Computed values

Calculations on the (010) surface of Hg5SeTe4 [Cm] (6.8 Å film) with PBE+D3(BJ) yield an electron affinity of 3.81 eV.

Calculations on the orthorhombic lanthanum gallium oxide (100) surface (thickness t = 11.0 Å) with GGA-PBEsol yield an electron affinity of 3.30 eV.

With DFT-LDA, we obtain for a (001) thin film of PbTe (lead monotelluride) (approximately 10 Å thick, with Sn on the outermost Pb sites) an electron affinity of 4.25 eV.

Calculations on the InGaSe3 (11-20) surface [R3c] (thickness t = 3.4 Å) with GGA-PBE yield an electron affinity of 5.36 eV.

Calculations on the (100) facet of BaZrO3 (barium zirconium oxide) [I4/mcm] (thickness t = 11.9 Å) with GGA-PBE yield an electron affinity of 2.30 eV.

Calculations on a sheet of LaNbN2Cl2 [R3m] (2 layers) with PBE+D3(BJ) (remark: doubtful) yield an electron affinity of 5.63 eV.

Calculations on the GaAl2PAs2 (010) surface [Imm2] (thickness t = 18.0 Å) with PBE+D3(BJ) yield an electron affinity of 4.25 eV.

With DFT-LDA, we obtain for the InGaAlP3 (010) surface [Cm] (thickness t = 5.9 Å) an electron affinity of 5.09 eV.

With HSE06@PBE, we obtain for the GaNbC2 (10-10) surface [P63mc] (thickness t = 5.9 Å) an electron affinity of 3.02 eV.

Calculations on the 3C-carborundum (110) surface [F-43m] (7.7 Å thick hydrogen-passivated film) with r²SCAN yield an electron affinity of 2.82 eV.

With GGA-PBEsol, we obtain for the alpha-PbO2-type germanium(IV) oxide (001) surface (thickness t = 7.2 Å) an electron affinity of 5.44 eV.

Calculations on a 2D sheet of Si2Ge2H (outermost H replaced by F) with HSE06@PBE yield an electron affinity of 6.35 eV.

With GGA-PBEsol, we obtain for a 2D sheet of Bi2Te3 (dibismuth tritelluride) an electron affinity of 4.43 eV.

With RPBE, we obtain for the Sn2Ge2SeTe3 (010) surface [Cm] (thickness t = 8.6 Å) an electron affinity of 3.66 eV.

With HSE03, we obtain for the (100) surface of ZrTiO4 [I-4m2] (7.8 Å film) an electron affinity of 3.32 eV.

Calculations on the MgCdSSe (11-20) surface [P3m1] (thickness t = 12.5 Å) with MS2 yield an electron affinity of 3.77 eV.

With DFT-LDA, we obtain for the diamond cubic elemental silicon (111) surface (6.3 Å thick hydrogen-passivated film) an electron affinity of 3.69 eV.

Calculations on the Pb2SnSe3 (11-20) surface [P-3m1] (thickness t = 8.5 Å) with GGA-PBEsol yield an electron affinity of 3.74 eV.

Calculations on the (001) surface of HfTiO4 [P2/c] (5.1 Å film) with GGA-PBEsol yield an electron affinity of 3.17 eV.

With GGA-PBEsol, we obtain for the InGaNSb (11-20) surface [P3m1] (thickness t = 3.9 Å) an electron affinity of 3.59 eV.

With r²SCAN+rVV10, we obtain for a sheet of Hf3ZrS4Se4 [P3m1] (2 layers) (remark: doubtful) an electron affinity of 5.09 eV.

Calculations on a 2D sheet of BiSbSeTe2 with GGA-PBEsol yield an electron affinity of 4.47 eV.

With PBE+D3(BJ), we obtain for a 2D sheet of Hf2ZrTiN4Br4 [Fmm2] (2L) (remark: doubtful) an electron affinity of 5.27 eV.

With GGA-PBEsol, we obtain for the (001) facet of HfOS (hafnium oxysulfide) [P213] (thickness t = 5.6 Å) an electron affinity of 3.16 eV.